DFT results

[r2SCAN] Bi2O2Se (I4/mmm), +2% biaxial strain in the (100) plane: strain energy per atom = 6.683 meV/atom, average of the two in-plane principal stresses (tension taken as positive) = 2.818 GPa